Q: What does r2SCAN+D3(BJ) give for GaAlBN3 (P63mc)?
A: The theoretical direct gap E_g,dir is 1.853 eV.

Task: estimate the r2SCAN result for LiAsF6 (R-3) (-3% uniaxial strain along [11-20], other dimensions held).
Answer: theoretical direct gap E_g,dir 5.920 eV

Q: What does HSE06@PBE give for PbCaZr₂O₆ (No. 123)?
A: The theoretical direct gap E_g,dir is 4.325 eV.

Q: What does PBE0 give for SnSO5 (Pnma)?
A: The theoretical direct gap E_g,dir is 2.555 eV.

Task: estimate the HSE06@PBE result for Cs2BaPbCl6 (P4/mmm).
Answer: theoretical direct gap E_g,dir 3.577 eV

Q: What does PBE0 give for MgZnSc4O8 (F-43m) (-1.2% uniaxial strain along [001])?
A: The theoretical direct gap E_g,dir is 6.104 eV.

Task: estimate the revPBE result for Zr₃HfO₈ (No. 25).
Answer: theoretical direct gap E_g,dir 4.219 eV

Task: estimate the HSEsol result for Sc₂Ti₂O₇ (No. 12) (+1.5% [100] uniaxial strain).
Answer: theoretical direct gap E_g,dir 5.516 eV